reactant complex of the gas-phase protolysis Ta(N(CH3)2)5 + N2H4 → Ta(N(CH3)2)4(NH2NH) + HN(CH3)2, multiplicity: singlet / ωB97X-D3(BJ) / entropy at 298 K and 1 bar relative to the separated reactants: -184.5 J/(mol K) / total Hirshfeld charge on the first reactant's atoms: -0.18 e
non-crystalline In–Ga–Zn oxide with [In]:[Ga]:[Zn] = 3:2:1, O atom (bonded to 2 In and 1 Zn at 1.94 to 2.08 Å), defect-free, melt-quenched sample 4 / r2SCAN (remark: such values missed their lab check; a learned potential made the glass) / quadrupole coupling C_Q of ¹⁷O: 5.80 MHz / field-gradient asymmetry η: 0.17